Computed values

crystal, system, functional, remark, result
bare Ir(111), "band of the O-C stretch of CH3 bonded to O (one mode per cell) at the reacting site before the step OMe* + H* → MeOH (earlier: MeOH dissociates at a bond to H), 1.0 nm² cell", DFT (PBEsol), -, mean internuclear distance r of the bonds taking part in the stretch 1.367 Å
amorphous HfO2 with 6.7 OH per nm², "band of the symmetric Hf-O stretch of OH bonded to two Hf (mixed with the Hf-O stretch of OH bonded to Hf; one mode per cell), 1.2 nm² cell", rev-vdW-DF2, "one small patch, and a learned potential made the glass", mean internuclear distance r of the bonds taking part in the stretch 2.125 Å
α-cristobalite SiO₂(101) with a single-silanol density of 4.9 nm⁻², "band of the symmetric N-C stretch of CH3 bonded to N (3 modes per cell) at the reacting site after the step Ge-O-H* + Hf(NMe2)4 → Ge-O-Hf(NMe2)3* + HNMe2 (earlier: GeCl4 binds at O-H and loses Cl as HCl, then H2O replaces the grafted group's Cl with OH, releasing HCl (three times)), cell area 1.6 nm²", rev-vdW-DF2, the product may have lower forms, mean internuclear distance r of the bonds taking part in the stretch 1.458 Å
"hexagonal-phase La₂O₃(0001), bare", "band of the antisymmetric Mo-O stretch of O bonded to La and Mo (2 modes per cell) at the reacting site after the step MoO2Cl2 → MoO2Cl* + Cl*, cell area 1.2 nm²", r²SCAN+rVV10, the product may have lower forms, mean internuclear distance r of the bonds taking part in the stretch 1.763 Å; Cartesian IFC between the bonded atoms in the bond direction 33.6 eV/Å²
β-Si₃N₄(0001) covered with NH₂ (6.0 nm⁻²) and NH (6.0 nm⁻²), "band of the symmetric N-H stretch of weakly hydrogen-bonded NH2 bonded to Si (3 modes per cell) at the reacting site before the step N-H* + SiPh(OMe)3 → N-SiPh(OMe)2* + MeOH, cell area 1.5 nm²", DFT (PBEsol), -, mean internuclear distance r of the bonds taking part in the stretch 1.023 Å
bare Si₀.₂₅Ge₀.₇₅(001)-2×1, "band of the symmetric As-H stretch of AsH2 bonded to Si (one mode per cell) at the reacting site after the step AsH3(g) → AsH2* + H* (at the two atoms of one dimer (bare Si and bare Si)), cell area 2.5 nm²", r²SCAN+rVV10, the product may have lower forms, mean internuclear distance r of the bonds taking part in the stretch 1.525 Å; Cartesian IFC between the bonded atoms in the bond direction 16.4 eV/Å²
(110)-oriented silicon with hydrogen surface termination outside the reaction site, "band of the antisymmetric Ge-H stretch of GeH3 bonded to Ge (2 modes per cell) at the reacting site after the step GeH4(g) → GeH3* + H* (at two bonded surface atoms (bare Ge and bare Ge)), cell area 1.3 nm²", DFT (PBEsol), the product may have lower forms, mean internuclear distance r of the bonds taking part in the stretch 1.536 Å
"hydroxylated wurtzite ZnO(0001), with 5.6 bridging OH per nm²", "band of the O-H stretch of weakly hydrogen-bonded OH bonded to three Zn (one mode per cell) at the reacting site after the step O-H* + MoO2Cl2 → O-MoO2Cl* + HCl, 1.1 nm² cell", r²SCAN+rVV10, the slab has an unscreened polarization field; the product may have lower forms, mean internuclear distance r of the bonds taking part in the stretch 0.963 Å; Cartesian IFC between the bonded atoms in the bond direction 49.5 eV/Å²; H-bond length d(H···Cl) 2.70 Å
bare Ru(0001), "band of the symmetric Ru-F stretch of F bonded to three Ru (one mode per cell) at the reacting site before the step F* + SiF3* → SiF4 (earlier: SiF4 dissociates at its bond to F), 1.0 nm² cell", DFT (PBEsol), -, mean internuclear distance r of the bonds taking part in the stretch 2.235 Å
hydroxyl-terminated α-Al₂O₃(0001) (15.3 μ-OH/nm²), "band of the O-H stretch of hydrogen-bonded OH bonded to two Al and Zn (the higher in wavenumber of 2 such; one mode per cell) at the reacting site after the step O-SiMe3* + ZnEt2 → O-ZnEt* + SiMe3Et (earlier: SiMe3(NMe2) binds at O-H and loses NMe2 as HNMe2), cell area 1.4 nm²", rev-vdW-DF2, the product may have lower forms, mean internuclear distance r of the bonds taking part in the stretch 0.982 Å
clean Mo(110) surface, "band of the Si-C stretch of CH3 bonded to Si (one mode per cell) at the reacting site after the step SiMe3(NMe2) → SiMe3* + NMe2*, cell area 1.1 nm²", rev-vdW-DF2, the product may have lower forms, mean internuclear distance r of the bonds taking part in the stretch 1.909 Å
OH-terminated amorphous InGaZnO₄ (6.9 OH nm⁻²), "band of the O-H stretch of hydrogen-bonded OH bonded to Ga and In (one mode per cell) at the reacting site before the step O-GaMe2* + H2O → O-GaMe(OH)* + CH4 (earlier: GaMe3 binds at O-H and loses Me as CH4), cell area 1.2 nm²", r²SCAN+rVV10, "one small patch, and a learned potential made the glass", mean internuclear distance r of the bonds taking part in the stretch 0.983 Å; Cartesian IFC between the bonded atoms in the bond direction 40.4 eV/Å²; H-bond length d(H···O) 1.86 Å
AlN(10-10) with all Al on-top sites singly occupied by NH₂ and all N on-top sites by H, "band of the antisymmetric Al-N stretch of NH bonded to three Al (one mode per cell) at the reacting site after the step N-H* + HfCl4 → N-HfCl3* + HCl, cell area 0.9 nm²", rev-vdW-DF2, the product may have lower forms, mean internuclear distance r of the bonds taking part in the stretch 1.885 Å
Ge(100)-(2×1)-H phase with all dimers doubly occupied as H–Ge–Ge–H, "band of the N-C stretch of CH3 bonded to N (mixed with the C-C stretch of CH3 bonded to C; rock of CH3 bonded to C; one mode per cell) at the reacting site after the step Ge-H* + Hf(NEtMe)4 → Ge-NEtMe* + HfH(NEtMe)3, cell area 1.3 nm²", r²SCAN+rVV10, the product may have lower forms, mean internuclear distance r of the bonds taking part in the stretch 1.456 Å; Cartesian IFC between the bonded atoms in the bond direction 19.8 eV/Å²; portion of the band attributable to the stated motion 36 %
"hydroxylated MgO(111), with 13.1 bridging OH per nm²", "band of the C-H stretch of CH3 bonded to N (the highest in wavenumber of 3 such; 3 modes per cell) at the reacting site after the step O-H* + Hf(NMe2)4 → O-Hf(NMe2)3* + HNMe2, cell area 0.9 nm²", rev-vdW-DF2, the product may have lower forms, mean internuclear distance r of the bonds taking part in the stretch 1.102 Å
clean Co(0001) surface, "band of the C-H stretch of CH bonded to two C and two Co (one mode per cell) at the reacting site after the step aniline → NHPh* + H* (aniline dissociates at a bond to H), cell area 0.8 nm²", r²SCAN+rVV10, the product may have lower forms, mean internuclear distance r of the bonds taking part in the stretch 1.099 Å; Cartesian IFC between the bonded atoms in the bond direction 28.8 eV/Å²